Computed values

compound; case; theory; remark; result
clean Si(001)-2×1; "reaction SiH3Cl(g) → SiH2Cl* + H* (dissociative adsorption; SiH2Cl goes to the Ge atom and H to the Si atom) at the two atoms of one dimer (bare Si and bare Ge), 2.36 nm² cell"; RPBE//r2SCAN+rVV10; not checked against measurements; "reactant adsorption energy (negative if bound) 0.00 eV; energy of reaction, from isolated reactants to product -1.25 eV"
adsorbate-free Cu(100) surface; ordered monolayer of the thiol C12H23F3S (R-SH → RS* + ½ H2, R = 12,12,12-trifluorododecyl), 4.51 molecules per nm², 2 per cell; rev-vdW-DF2; "this kind of calculation missed its lab check; without the metal adatoms that real thiolates bind"; monolayer height, measured from the uncoated surface's highest atom to the molecules' highest atom with H omitted 15.6 angstrom
removal of PH3 from gaseous HfF4(PH3) to leave HfF4; -; PBE0-D3(BJ)//ωB97X-D3(BJ); not checked against measurements; bond dissociation energy at 0 K 0.41 eV
bare W(110) slab; Cl atom (bonded to 3 W of the surface) of reacted TaCl5 (split into Cl4Ta (on W) and Cl (on W)), coverage 0.88 per nm²; r2SCAN+rVV10; other products may be lower; "shortest adsorbate–surface Cl–W distance 2.48 angstrom; Cl-W bond length to surface (max) 2.59 angstrom; vertical position with respect to the top non-H surface atom prior to adsorption 1.9 angstrom"